{"formula": "amorphous InGaZnO₄", "case": "O atom (neighbours Ga at 1.89 Å (which has 5 O), Zn at 2.11 Å (5 O), In at 2.14 Å (5 O), In at 2.29 Å (5 O); 2.58 Å from the defect) at an O vacancy holding one H (charge +1; as H on metal; the missing O was bonded to 3 In and 1 Zn; nearest metals Zn at 1.8 Å, In at 2.2 Å, In at 2.3 Å, In at 2.5 Å and Zn at 3.0 Å)", "xc": "HSE06 ΔSCF on r2SCAN geometries", "remark": "not checked against measurements; a learned potential made the glass; without the cell's charged background, about 0.2 eV higher per unit of positive charge", "core-electron binding energy shift ΔCEBE of O 1s from the O mean in the defect-free film [eV]": 0.28}